Simulation summary

orthorhombic SiP$_{2}$ (Pbam), temperature: 300, bands: hse06, carriers: holes, doping: 19 by strained cells' levels (r2SCAN, without spin-orbit coupling) => valence-band deformation potential 2.2 eV
Li$_{2}$CoRhS$_{4}$ (P$\bar{3}$m1), temperature: 300, bands: hse06, carriers: holes, doping: 19 by strained cells' levels (r2SCAN, without spin-orbit coupling) => valence-band deformation potential 0.7 eV
ZnBe$_{4}$Se$_{5}$ (R3m), temperature: 300, bands: hse06, carriers: holes, doping: 19 by strained cells' levels (r2SCAN, without spin-orbit coupling) => valence-band deformation potential 3.9 eV
Pb$_{2}$TiGeO$_{6}$ (I4mm), temperature: 300, bands: hse06, carriers: holes, doping: 19 by strained cells' levels (r2SCAN, without spin-orbit coupling) => valence-band deformation potential 2.4 eV